At the r²SCAN level, Cl at the interface of a Σ13 (510)[001] symmetric tilt bicrystal of fcc Cu (solute in place of Cu, solute density per area 1.02 nm⁻²) shows a minimum Cl-Cu distance of 2.27 Å, a QTAIM (Bader) atomic charge of the Cl solute of -0.61 e and an extra boundary-normal displacement of the grains compared with the clean boundary (positive = expansion) of 0.09 Å.